CaBiSbO4 (Cm), 1 + 1 superlattice
functional: r²SCAN
remark: doubtful: it includes the strain energy of another functional's geometry
formation energy: -1.90 eV per atom

SnPbBi2O4Cl2 (Amm2)
functional: LAK
formation energy: -1.54 eV per atom

Ag3Al (Pmmn)
functional: SevenNet-l3i5 (machine-learned potential)
formation energy: -0.07 eV per atom

ZrAuGa (P63/mmc)
functional: r²SCAN
formation energy: -0.63 eV per atom

Li2MnBr4 (Cmmm)
functional: r²SCAN
formation energy: -1.63 eV per atom

CuHg2BSe4 (I-4)
functional: PBEsol+D3(BJ)
formation energy: -0.12 eV per atom

Au2In2Sb (P-3m1)
functional: r²SCAN
formation energy: -0.14 eV per atom

Y2MnRh2 (Immm)
functional: r²SCAN
formation energy: -0.74 eV per atom

TaNb5 (P-3m1)
functional: SOGGA
formation energy: 0.00 eV per atom

Mg4Ru2CuAg (P4/mmm), 3 + 3 superlattice
functional: PET-OMAD-S (machine-learned potential)
formation energy: 0.00 eV per atom

YScTa2Ir4Sb4 (Pm), 1 + 1 superlattice
functional: r²SCAN
formation energy: -0.90 eV per atom

Mn2CoGa (F-43m)
functional: r²SCAN
remark: doubtful: the run may have ended in a false, metastable or unconverged electronic or spin state
formation energy: -0.16 eV per atom

ordered Na0.5Li0.5TaO3 (R3), 2 + 2 superlattice
functional: WC
remark: doubtful: it includes the strain energy of another functional's geometry
formation energy: -2.79 eV per atom

PdCuTe2Se2 (P2/m), 3 + 3 superlattice
functional: SevenNet-0 (machine-learned potential)
formation energy: -0.19 eV per atom

ordered PdIn1.5Ga0.5 (Pn-3m)
functional: r²SCAN
formation energy: -0.44 eV per atom

Nb5RuSi2 (P-4m2)
functional: rev-vdW-DF2
remark: doubtful: it includes the strain energy of another functional's geometry
formation energy: -0.43 eV per atom

orthorhombic Cu2GeSe3 (Imm2)
functional: TM
remark: doubtful: it includes the strain energy of another functional's geometry
formation energy: -0.15 eV per atom
expt.: formation enthalpy -173.9 kJ/mol (298 K, EMF)

Eu2HFCl2 (P-4m2), 1 + 1 superlattice
functional: r²SCAN
formation energy: -2.64 eV per atom

Fe2CoNi4W (P4/mmm), 1 + 1 superlattice
functional: WC
remark: doubtful: it includes the strain energy of another functional's geometry
formation energy: -0.03 eV per atom

ordered LaYMgAl0.5Ga0.5 (Pma2), 2 + 2 superlattice
functional: revTPSS
remark: doubtful: it includes the strain energy of another functional's geometry
formation energy: -0.31 eV per atom

Nb2Fe (I4/mcm)
functional: LDA
remark: doubtful: it includes the strain energy of another functional's geometry
formation energy: -0.09 eV per atom

Ta3Ti3Ge2 (R32), 1 + 1 superlattice
functional: SCAN+rVV10
remark: doubtful: it includes the strain energy of another functional's geometry
formation energy: -0.35 eV per atom

AgAuIn2 (P21/c), 2 + 2 superlattice
functional: PBEsol
formation energy: -0.13 eV per atom

MoPt (Pmma)
functional: RPA@r2SCAN
formation energy: -0.39 eV per atom

Pd2AlSn (Pmc21), 1 + 1 superlattice
functional: MACE-MPA-0 (machine-learned potential)
formation energy: -0.61 eV per atom

PuGaSn (P6/mmm), 1 + 1 superlattice
functional: r²SCAN
formation energy: -0.39 eV per atom

Cu6TiIn (P21/m), 2 + 2 superlattice
functional: HSE06
formation energy: -0.03 eV per atom

NaAgCu2Zr2S6 (Amm2), 1 + 1 superlattice
functional: LDA
remark: doubtful: it includes the strain energy of another functional's geometry
formation energy: -1.17 eV per atom

Hf3Zr3Ge2N (P-31m), 2 + 2 superlattice
functional: PET-MAD-S 1.6 (machine-learned potential)
formation energy: -0.56 eV per atom

RbCuC2 (P4/mmm)
functional: PBEsol+D3
formation energy: 0.43 eV per atom

Er2BiSe (R-3m)
functional: SevenNet-0 (machine-learned potential)
formation energy: -1.31 eV per atom

Ta6RhSb (Pm-3), 1 + 1 superlattice
functional: r²SCAN
formation energy: -0.17 eV per atom